First-principles data

According to r2SCAN meta-GGA, a Cr interstitial defect in c-boron nitride (charge state q = 0) (remark: rough, as an atom is too loosely held to be harmonic) has a stretching force constant between Cr and N (the 5th to 6th nearest N) of 15.6 eV/Å².